| compound | system | theory | remark | ΔG°(25 °C) [kJ mol⁻¹] |
|---|---|---|---|---|
| aqueous conversion of [Cu(C2F3O2)(H2O)3] (distorted tetrahedral, singlet, ligand bound by 1 carboxyl O) to [Cu(C2F3O2)(H2O)] (linear, singlet, ligand bound by 1 carboxyl O) | balanced by liquid water; ligand, in any protonation state: trifluoroacetate | PBE0-D3(BJ)/SMD//B3LYP-D4 with no outer waters | not checked against measurements | -15.1 |
| aqueous conversion of [Co(CO3)(H2O)4] (distorted octahedral, quartet, ligand bound by 2 O) to [Co(CO3)(H2O)5] (octahedral, quartet, ligand bound by 1 O) | balanced by liquid water; ligand, in any protonation state: carbonate | LC-ωPBE-D3(BJ)/SMD//B3LYP-D4 with no outer waters | not checked against measurements | 16.6 |
| aqueous conversion of [Co(SO4)(H2O)5]⁺ (octahedral, singlet, ligand bound by 1 sulfuryl O) to [Co(HSO4)(OH)(H2O)4]⁺ (octahedral, quintet, ligand bound by 1 sulfuryl O, protonated at sulfuryl O) | balanced by liquid water; ligand, in any protonation state: sulfate | r2SCAN-D4/SMD//B3LYP-D4 with no outer waters | not checked against measurements | 35.4 |
| aqueous conversion of [Hf(C3H6NO2)(OH)3(H2O)] (distorted octahedral, singlet, ligand bound by 1 amine N and 1 carboxyl O) to [Hf(C3H7NO2)(OH)4(H2O)] (octahedral, singlet, ligand bound by 1 carboxyl O, protonated at amine N) | balanced by liquid water; ligand, in any protonation state: L-alaninate | LC-ωPBE-D3(BJ)/SMD//B3LYP-D4 with no outer waters | not checked against measurements | 19.1 |
| aqueous conversion of [Hg(C2H7NO)(H2O)3]²⁺ (roughly trigonal bipyramidal, singlet, ligand bound by 1 alcohol OH and 1 amine N, protonated at coordinated alcohol O) to [Hg(C2H7NO)(H2O)2]²⁺ (seesaw, singlet, ligand bound by 1 alcohol OH and 1 amine N, protonated at coordinated alcohol O) | balanced by liquid water; ligand, in any protonation state: ethanolamine | r2SCAN-D4/SMD//B3LYP-D4 with no outer waters | not checked against measurements | 0.9 |
| the aqueous conversion of [MnF2(OH)(H2O)]⁻ (distorted tetrahedral, sextet) to [MnF2(OH)]⁻ (trigonal planar, sextet) | balanced by liquid water | LC-ωPBE-D3(BJ)/SMD//B3LYP-D4 with no outer waters | not checked against measurements | 12.6 |
| aqueous conversion of [CoF4(H2O)2]⁻ (octahedral, singlet) to [CoF4(H2O)]⁻ (trigonal bipyramidal, quintet) | balanced by liquid water | LC-ωPBE-D3(BJ)/SMD//B3LYP-D4 with no outer waters | not checked against measurements | -28.4 |
| aqueous conversion of [TiO(C2O4)(OH)2]²⁻ (distorted square pyramidal, singlet, ligand bound by 2 carboxyl O) to [Ti(C2O4)(OH)4]²⁻ (octahedral, singlet, ligand bound by 2 carboxyl O) | balanced by liquid water; ligand, in any protonation state: oxalate | LC-ωPBE-D3(BJ)/SMD//B3LYP-D4 with no outer waters | not checked against measurements | 20.3 |
| aqueous conversion of [Bi(C3H4N2)(H2O)7]³⁺ (dodecahedral, singlet, ligand bound by 1 ring N, protonated at ring N) to [Bi(C3H4N2)(H2O)6]³⁺ (pentagonal bipyramidal, singlet, ligand bound by 1 ring N, protonated at ring N) | balanced by liquid water; ligand, in any protonation state: pyrazole | ωB97M-V/SMD//B3LYP-D4 with no outer waters | not checked against measurements | 11.0 |
| aqueous conversion of [In(C2H3O2)(OH)(H2O)4]⁺ (octahedral, singlet, ligand bound by 1 carboxyl O) to [In(C2H3O2)(OH)(H2O)3]⁺ (octahedral, singlet, ligand bound by 2 carboxyl O) | balanced by liquid water; ligand, in any protonation state: acetate | LC-ωPBE-D3(BJ)/SMD//B3LYP-D4 with no outer waters | not checked against measurements | -5.5 |
| the aqueous conversion of [La(H2O)9]³⁺ (tricapped trigonal prismatic, singlet) to [La(H2O)10]³⁺ (bicapped square antiprismatic, singlet) | balanced by liquid water | ωB97M-V/SMD//B3LYP-D4 with no outer waters | not checked against measurements | 26.3 |
| the aqueous conversion of [Ca(H2PO4)(H2O)7]⁺ (dodecahedral, singlet, ligand bound by 1 phosphoryl O, protonated at phosphoryl O ×2) to [Ca(H2PO4)(H2O)5]⁺ (octahedral, singlet, ligand bound by 1 phosphoryl O, protonated at phosphoryl O ×2) | balanced by liquid water; ligand, in any protonation state: phosphate | ωB97M-V/SMD//B3LYP-D4 with no outer waters | not checked against measurements | 1.3 |
| aqueous conversion of [Zn(C2H4NO2)(H2O)4]⁺ (octahedral, singlet, ligand bound by 1 O on N and 1 carbonyl O, protonated at amide N) to [Zn(C2H4NO2)(H2O)3]⁺ (trigonal bipyramidal, singlet, ligand bound by 1 O on N and 1 carbonyl O, protonated at amide N) | balanced by liquid water; ligand, in any protonation state: acetohydroxamate | LC-ωPBE-D3(BJ)/SMD//B3LYP-D4 with no outer waters | not checked against measurements | -1.2 |
| aqueous conversion of [Cu(CH4N2S)(H2O)5]²⁺ (octahedral, doublet, ligand bound by 1 S) to [Cu(CH4N2S)(H2O)4]²⁺ (square pyramidal, doublet, ligand bound by 1 S) | balanced by liquid water; ligand, in any protonation state: thiourea | ωB97M-V/SMD//B3LYP-D4 with 12 explicit outer waters and a learned potential's vibrations | not checked against measurements; unsure by about 10 kJ/mol | 16.0 |
| aqueous conversion of [In(S2O3)(H2O)5]⁺ (octahedral, singlet, ligand bound by 1 S) to [In(S2O3)(H2O)6]⁺ (pentagonal bipyramidal, singlet, ligand bound by 1 S) | balanced by liquid water; ligand, in any protonation state: thiosulfate | LC-ωPBE-D3(BJ)/SMD//B3LYP-D4 with no outer waters | not checked against measurements | 28.8 |
| aqueous conversion of [Nb(O2)2(OH)(H2O)3] (distorted dodecahedral, singlet, ligand bound by 4 O) to [Nb(HO2)(O2)(OH)2(H2O)] (pentagonal bipyramidal, singlet, ligand bound by 3 O and 1 OH, protonated at coordinated O) | balanced by liquid water; ligand, in any protonation state: peroxide | PBE0-D3(BJ)/SMD//B3LYP-D4 with no outer waters | not checked against measurements | -6.3 |
| aqueous conversion of [Zn(C6H6O7)(H2O)3] (octahedral, singlet, ligand bound by 1 alcohol OH and 2 carboxyl O, protonated at carboxyl O and coordinated alcohol O) to [Zn(C6H6O7)(H2O)5] (octahedral, singlet, ligand bound by 1 carboxyl O, protonated at alcohol O and carboxyl O) | balanced by liquid water; ligand, in any protonation state: citrate | LC-ωPBE-D3(BJ)/SMD//B3LYP-D4 with no outer waters | not checked against measurements | 19.6 |
| aqueous conversion of [TiOF(OH)3]²⁻ (distorted square pyramidal, singlet) to [TiF(OH)5]²⁻ (octahedral, singlet) | balanced by liquid water | ωB97M-V/SMD//B3LYP-D4 with no outer waters | not checked against measurements | 22.4 |
| aqueous conversion of [Zn(NO3)2(H2O)4] (octahedral, singlet, ligand bound by 2 O) to [Zn(NO3)2(H2O)2] (octahedral, singlet, ligand bound by 4 O) | balanced by liquid water; ligand, in any protonation state: nitrate | ωB97M-V/SMD//B3LYP-D4 with no outer waters | not checked against measurements | -2.3 |
| aqueous conversion of [Sb(C6H6O7)(OH)] (distorted seesaw, singlet, ligand bound by 1 alcohol O and 2 carboxyl O, protonated at carboxyl O ×2) to [Sb(C6H6O7)(OH)(H2O)] (seesaw, singlet, ligand bound by 1 alcohol O and 1 carboxyl O, protonated at carboxyl O ×2) | balanced by liquid water; ligand, in any protonation state: citrate | PBE0-D3(BJ)/SMD//B3LYP-D4 with no outer waters | not checked against measurements | 11.2 |
| aqueous conversion of [In(C2H6O7P2)(OH)(H2O)3] (octahedral, singlet, ligand bound by 2 phosphoryl O, protonated at alcohol O and phosphoryl O ×2) to [In(C2H6O7P2)(OH)(H2O)4] (octahedral, singlet, ligand bound by 1 phosphoryl O, protonated at alcohol O and phosphoryl O ×2) | balanced by liquid water; ligand, in any protonation state: 1-hydroxyethane-1,1-diphosphonate | LC-ωPBE-D3(BJ)/SMD//B3LYP-D4 with no outer waters | not checked against measurements | 23.7 |
| aqueous conversion of [Ti(H3SiO4)(OH)2(H2O)3]⁺ (distorted octahedral, singlet, ligand bound by 1 O, protonated at O ×3) to [Ti(H3SiO4)(OH)2(H2O)2]⁺ (trigonal bipyramidal, singlet, ligand bound by 1 O, protonated at O ×3) | balanced by liquid water; ligand, in any protonation state: silicate | r2SCAN-D4/SMD//B3LYP-D4 with no outer waters | not checked against measurements | 21.6 |
| aqueous conversion of [WO2(C6H6O7)(OH)]⁻ (octahedral, singlet, ligand bound by 1 alcohol O and 2 carboxyl O, protonated at carboxyl O ×2) to [WO(C6H5O7)(OH)2]⁻ (octahedral, singlet, ligand bound by 1 alcohol O and 2 carboxyl O, protonated at carboxyl O) | balanced by liquid water; ligand, in any protonation state: citrate | ωB97M-V/SMD//B3LYP-D4 with 12 explicit outer waters and a learned potential's vibrations | not checked against measurements; unsure by about 10 kJ/mol | 2.0 |
| aqueous conversion of [RuF5(H2O)]²⁻ (octahedral, doublet) to [RuF5]²⁻ (square pyramidal, quartet) | balanced by liquid water | PBE0-D3(BJ)/SMD//B3LYP-D4 with no outer waters | not checked against measurements | 26.1 |